- a-In-Ga-O (cation ratio In:Ga = 1:5), O atom (bonded to 3 Ga; 3.67 Å from the defect) at interstitial H (charge +1; as a hydroxyl; nearest metals Ga at 2.4 Å, In at 2.6 Å, Ga at 2.7 Å, Ga at 2.9 Å and Ga at 3.0 Å): r2SCAN (remark: such values missed their lab check; a learned potential made the glass) ¹⁷O QCC (C_Q) 4.32 MHz, quadrupole asymmetry parameter η 0.44
- In-Ga-Zn oxide (amorphous, 3:2:1 metal atomic ratio), Ga atom (neighbours O at 1.84, 1.84 and 1.95 Å; H at 1.60 Å; nearest metal Zn at 2.83 Å; 1.6 Å from the defect) at an O vacancy holding one H (charge +1; as H on metal; the missing O was bonded to 1 In, 1 Ga and 2 Zn; nearest metals Ga at 1.9 Å, Zn at 2.3 Å, In at 2.5 Å, Zn at 2.6 Å and Ga at 3.2 Å): r2SCAN (remark: not checked against measurements; a learned potential made the glass; includes a lasting rearrangement of the glass; without the cell's charged background, about 0.2 eV higher per unit of positive charge; with the core hole its sign may differ) initial-state Ga 1s binding energy relative to the average for gallium in the defect-free film 0.67 eV, Ga 1s binding energy shift in the initial-state approximation, relative to the same atom without the defect 0.33 eV
- amorphous In2O3 (a-In2O3), In atom (bonded to 5 O; 2.66 Å from the defect) at interstitial H (charge +1; as a hydroxyl; nearest metals In at 2.5 Å, In at 2.6 Å, In at 2.7 Å, In at 2.8 Å and In at 2.9 Å): LAK on r²SCAN geometries (remark: such values missed their lab check, which had only other elements; a learned potential made the glass; the sign means little, as η is near 1) C_Q(¹¹⁵In) -182 MHz
- HfO2 on In-terminated InP(001), In atom (bonded to 2 O at 2.06 to 2.32 Å and 2 P at 2.52 to 2.55 Å; 2.6 Å from the defect's centre; 0.8 Å into the InP from the interface) at interstitial H (charge +1; at the interface) in a stack: HSE06 (remark: one small model of the interface) ground-state In partial charge from intrinsic atomic orbitals 0.74 e
- hydroxylated α-cristobalite SiO2(101) with 4.9 single silanols per nm², reaction O-Co(C5H5)* + NH3 → O-Co(NH2)* + CpH (co-reactant's ligand exchange; following O-H* + CoCp2 → O-Co(C5H5)* + CpH; the grafted Co is bonded to one O and one OH of the surface), surface cell area 1.63 nm²: r²SCAN+rVV10 (remark: the reference surface isn't in its lowest form) length of the longest of 5 scissile Co–C bonds in the TS geometry 2.11 Å, lower bound on ν‡ (imaginary mode, absolute value) 123 cm-1
- Al interface diffusion at the Cu(111) ∥ Mo(110) CSL interface, near-coincidence match 10:8, rotated through 5.3°, Mo layer strained in plane by 0.3% and -1.7%: PBEsol (remark: the same calculation in r2SCAN missed its lab check; an idealized interface) energy of substitutional Al relative to the lowest-energy Al configuration there 0.00 eV, ΔE(Al_Cu–V_Cu) vs. the lowest-energy Al configuration there 0.98 eV
- wurtzite GaN (P63mc), vacancy–aluminum defect pair (Vac_N–Al_Ga), N↑ − N↓ equivalent to 0 μB at q = +3 and 1 μB at q = +2: r2SCAN (remark: one charge is never the lowest (negative U); the pair isn't bound at some charges; such values missed their lab check) full width at half maximum of the emission band at 0 K for electron capture at charge +3 0.40 eV
- CH3CHOH on iridium(111) with a Me-amd precoverage of 2.5 per nm², 1.61 nm² cell, Me-amd: N,N'-dimethylacetamidinate: RPBE//rev-vdW-DF2 (remark: the same calculation in rev-vdW-DF2 missed its lab check on clean surfaces) ΔEf (vs. CH4(g), H2O(g), H2(g)) 2.87 eV
- the reaction Ru(dmbd)(CO)3* → Ru(dmbd)(CO)2* + CO* on Ru(0001) precovered with 3.8 CO per nm², 1.59 nm² cell, dmbd: 2,3-dimethylbutadiene: harmonic transition-state theory on r²SCAN+rVV10//rev-vdW-DF2 (remark: the same calculation in rev-vdW-DF2 missed its lab check on clean surfaces' barriers; may be too fast, as any rise to the separated fragments isn't counted) base-10 logarithm of the reaction probability per incident gas molecule at 300 °C, if not blocked by the layer 0.0
- a-In-Zn-O (cation ratio In:Zn = 5:1), O atom (bonded to 4 In; 3.52 Å from the defect) at an O vacancy holding one H (charge -1; as H on metal; the missing O was bonded to 3 In; nearest metals In at 1.7 Å, In at 1.9 Å, In at 2.3 Å, Zn at 3.0 Å and In at 3.8 Å): r2SCAN (remark: such values missed their lab check; a learned potential made the glass; it may ionize in a larger cell; metals trap two of the electrons, and in HSE06 such forms are almost never as stable as charge +1) ¹⁷O QCC (C_Q) -2.01 MHz, quadrupole asymmetry parameter η 0.81
- In interstitial in a-HfO2, charge state +1, EF at midgap, averaged over the lowest-energy site of each cell: r2SCAN (remark: not checked against measurements; a learned potential made the glass) dissolution energy relative to bulk In 1.06 eV, solution energy relative to a free In atom -1.34 eV
- bare Cu(111), C atom (in C3NiO3; bonded to O and Ni; one of 3 alike) of the adsorbed product of the step Ni(CO)4 → Ni(CO)3* + CO*, coverage 1.14 per nm²: RPBE ΔSCF on r²SCAN+rVV10 geometries (remark: not checked against measurements; the product may have lower forms) C 1s BE shift (adsorbate-free surface WF added, ref. C bound to O and Ni in Ni(CO)4 gas) -3.11 eV
- amorphous Ga-Zn oxide (Ga:Zn = 1:5), Zn atom (neighbours O at 1.96, 2.00 and 2.09 Å; nearest metal Zn at 2.75 Å; 2.11 Å from the defect) with the most spin in its sphere at an O vacancy holding one H (charge 0; as H on metal; the missing O was bonded to 4 Zn; nearest metals Zn at 2.0 Å, Zn at 2.0 Å, Zn at 2.1 Å, Zn at 2.3 Å and Zn at 3.5 Å): LAK on r²SCAN geometries (remark: not checked against measurements; a learned potential made the glass; it may ionize in a larger cell; the isotropic part lacks core polarization; this form is never the stable one in HSE06) isotropic ⁶⁷Zn hyperfine coupling constant 335 MHz, principal ⁶⁷Zn hyperfine coupling constant of smallest magnitude 322 MHz, intermediate-magnitude principal value of the ⁶⁷Zn hyperfine tensor 326 MHz, zinc-67 principal hyperfine parameter A of largest magnitude 356 MHz
- SiH3F/HfSi(210) (Si termination, lattice parameters b < c < a): r²SCAN+rVV10//rev-vdW-DF2 (remark: the same calculation in rev-vdW-DF2 missed its lab check) Ead (negative = bound) -1.54 eV, ΔEf (vs. HF(g), SiH4(g), H2(g)) -2.70 eV
- shorted capacitor of polar (Pca21) Hf0.5Zr0.5O2 (001) on Ti-ended TiN(111) and under RuAl(110), 8 cation planes thick, ordered alloy, rock-salt TiN and CsCl-type RuAl strained to fit the film, abrupt single-domain model, polarization counted from cubic fluorite, polarized away from the top interface: r²SCAN+rVV10 (remark: not checked against measurements; the film became distorted at an interface) out-of-plane polarization ratio P_mid-film/P_bulk 80 %
- reaction Ti(CH3)2Cp2(g) → TiC(s) + 7 C(s) + 4 CH4(g): RPBE//rev-vdW-DF2 (remark: this method missed its lab check, putting depositions too far uphill) reaction energy (electronic) -4.68 eV, ΔrG at 200 °C, pi = 1 bar for every gas -6.46 eV, ΔrG at 300 °C, pi = 1 bar for every gas -6.79 eV, ΔrG at 400 °C, pi = 1 bar for every gas -7.11 eV